Computed values

GGA-PBEsol gives Mg diffusion along the (11-21)[1-100] symmetric tilt grain boundary in hcp Ru (remark: the same calculation in r2SCAN missed its lab check) an energy of the substitutional Mg above the most stable state of Mg there of 0.00 eV and an energy of the pair of substitutional Mg and a vacancy on Ru sites above the most stable state of Mg there of 1.78 eV.
GGA-PBEsol predicts that Mg diffusion along the coincidence interface of Cu(111) with N-terminated wurtzite AlN(000-1) (near-coincidence 13:9 cell, rotated through 13.9°, AlN layer under -2.2% and -2.2% in-plane strain) (remark: the same calculation in r2SCAN missed its lab check; an idealized interface; the cell's two interfaces act on each other across the thin layer) has an energy of the substitutional Mg above the most stable state of Mg there of 0.14 eV, an energy of the pair of substitutional Mg and a vacancy on Cu sites above the most stable state of Mg there of 0.65 eV and an energy of the Mg interstitial or interstitialcy above the most stable state of Mg there of 0.00 eV.